Computed values

demicheleite-(I) (BiSI) (Pnma), (010) surface, 6.2 Å film; PBE+D3; ionization energy: 5.25 eV; vs experiment: BiSI (Pnma): ionisation energy 6.1 eV (approximate; BiOI contamination observed on sample surface)
chalcopyrite CuInSe2(110) surface (I-42d, tetragonal), 8.3 Å thick layer; PBE; γ_surf: 0.32 J/m²
Au(001) surface, 10.2 Å thick layer; optB88-vdW; work function φ: 5.36 eV; vs experiment: work function 5.47 eV (fcc, single crystal, (001) face)
ferrite (Fe), neutral N in an interstitial position (N_i), 32-atom supercell, referenced to the pure elements; PET-OMat-S (machine-learned potential); E_f: 0.15 eV
rhombohedral Y2Sc2InN5 (R3m, rhombohedral), Si at the N position (Si_N) (site 3 of 5), 1 out of 15; PBEsol (remark: doubtful: the moment doesn't fit the electron count, so bands are partly filled on this k-mesh); total spin moment per cell: 0.679 Bohr magnetons; largest atomic spin magnetic moment: 0.159 Bohr magnetons
2H-Si0.5Ge0.5(11-20) surface, slab thickness 9.9 Å, H-passivated; PBE; ionization energy: 4.62 eV
Hf2Zr2N3 (R3m); PET-MAD-S 1.6 (machine-learned potential); lowest q = 0 optical phonon frequency ν_opt (minus sign if imaginary): 55.22 cm-1
monoclinic Mg2Cd6Se4Te3S (Cm, monoclinic); LAK (remark: doubtful: it includes the strain energy of another functional's geometry); ΔE_f: -0.83 eV per atom